Simulation summary

1. Co1 Fe1 Ni1 in P3m1: PET-OMat-S (machine-learned potential) (remark: without LO-TO splitting) highest phonon wavenumber at q = 0 (without LO–TO splitting) 269 cm-1
2. C3 Ta3 Ti1 in R3m: DFT (LDA) (remark: without LO-TO splitting) highest phonon wavenumber at q = 0 (without LO–TO splitting) 711 cm-1
3. Ca1 Ga2 Ge1 Te1 in P6_3mc: PET-MAD-S 1.6 (machine-learned potential) (remark: without LO-TO splitting) highest phonon wavenumber at q = 0 (without LO–TO splitting) 240 cm-1
4. As1 In3 P1 Sb1 in P3m1: DFT (PBE) (remark: without LO-TO splitting) highest phonon wavenumber at q = 0 (without LO–TO splitting) 280 cm-1